- Fe8Co5Pd3 (space group Cmm2, #35), biaxially strained by +3% in the (001) plane: EAM (force field) (remark: doubtful: it relaxed to a cell whose proportions differ from the given one's by over 8%) E_strained − E_unstrained 19.00 meV atom⁻¹, average in-plane normal stress (+ tensile, − compressive) 7.806 GPa
- hexagonal Ge2Bi2Te5 (space group P-3m1, #164), -1.5% (0001) biaxial strain, out-of-plane dimension fixed: DFT (LDA) E_strained − E_unstrained 4.977 meV atom⁻¹, average in-plane normal stress (+ tensile, − compressive) -1.842 GPa
- ordered Hg0.5Zn0.5S (space group P63mc, #186), +2.25% [1-100] uniaxial strain, lateral dimensions fixed: PET-OMAD-S+D3(BJ) (machine-learned potential) E_strained − E_unstrained 3.146 meV atom⁻¹, applied uniaxial stress (σ > 0 for tension) 2.075 GPa
- fcc tin, uniaxially strained by +1.2% along [111]: GFN1-xTB (tight binding) E_strained − E_unstrained 2.809 meV atom⁻¹, applied uniaxial stress (σ > 0 for tension) 3.684 GPa
- aluminum chloride, 2D sheet, biaxially strained in plane by -1%: PET-MAD-S 1.6+D3(BJ) (machine-learned potential) E_strained − E_unstrained 1.462 meV atom⁻¹, avg. in-plane σ_2D (tension > 0) -0.626 N/m
- BiSbSeTe2 (space group R3m, #160), uniaxially strained by +2.4% along [0001]: PET-MAD-S 1.6+D3(BJ) (machine-learned potential) E_strained − E_unstrained 1.078 meV atom⁻¹, applied uniaxial stress (σ > 0 for tension) 0.425 GPa
- Ti2Hf3Nb2C7 (space group Imm2, #44), biaxially strained by +0.75% in the (001) plane: MACE-MPA-0 (machine-learned potential) E_strained − E_unstrained 2.318 meV atom⁻¹, average in-plane normal stress (+ tensile, − compressive) 4.235 GPa
- CoFe (space group Cmmm, #65), uniaxially strained by +2.25% along [001]: MEAM (force field) E_strained − E_unstrained 4.006 meV atom⁻¹, applied uniaxial stress (σ > 0 for tension) 5.044 GPa
- tetragonal perovskite barium titanate, biaxially strained by +2.4% in the (100) plane: HSEsol (remark: doubtful: it includes the strain energy of another functional's geometry) E_strained − E_unstrained 10.71 meV atom⁻¹
- α-germanium telluride (space group R3m, #160), biaxially strained by -2.4% in the (0001) plane: MACE-MPA-0 (machine-learned potential) E_strained − E_unstrained 6.746 meV atom⁻¹, average in-plane normal stress (+ tensile, − compressive) -1.535 GPa
- CoWP (space group Pnma, #62), +1.5% [100]/[010] shear strain: DFT-PBE E_strained − E_unstrained 1.249 meV atom⁻¹, shearing stress 2.171 GPa
- Mn2FeNi (space group P2/m, #10), biaxially strained by -1.6% in the (001) plane: MEAM (force field) E_strained − E_unstrained 5.490 meV atom⁻¹, average in-plane normal stress (+ tensile, − compressive) -4.771 GPa